Simulation summary

[r²SCAN+rVV10 shifted to the HSE06 gap] BiInTe3 (P21/m): computed optical absorption onset relative to E_g = 0.43 eV, E_onset (direct absorption, α = 10/μm) = 1.75 eV, linear absorption coefficient (direct transitions, 589 nm) = 24 per μm, ideal solar cell efficiency for a 0.5 μm thick absorber with direct absorption only = 17.3 %